Simulation summary

MgVO2 (I4_1/amd) (partner: Au(111)) was studied in DFT (r2SCAN), where its work of adhesion Wad on Au(111) (r2SCAN) equals 1.35 J/m^2, its r2SCAN wetting ratio with Au(111) equals 0.78 and its r²SCAN-calculated excess energy per unit area of the interface with Au(111) equals 0.82 J/m^2.
Within DFT (r2SCAN), PtSn3O8 (P2/m) (partner: Au(111)) is found to have a work of adhesion Wad on Au(111) (r2SCAN) of 0.37 J/m^2 and a r2SCAN wetting ratio with Au(111) of 0.21.